According to r2SCAN+rVV10, the etch step (*O)3SiF + PF5(g) → (*O)2SiF2 + *OPF4 (PF5 breaking the Si-O back bond) on amorphous SiO2 with 4.1 OH per nm² (at the Si that starts bonded to F at 1.56, O at 1.61, O at 1.62 and O at 1.63 Å, whose 1.61 Å bond breaks, 1.45 nm² cell) (remark: one patch of a glass that a learned potential made; one site of one small amorphous model; the surface is metastable, as it has a lower form) has a Si-F distance at the transition state (a bond that the reaction forms) of 1.78 Å, a O-P distance at the transition state (a bond that the reaction forms) of 1.86 Å, a fluorine–phosphorus separation in the transition state for the bond that breaks of 1.84 Å and a silicon–oxygen separation in the transition state for the bond that breaks of 1.79 Å.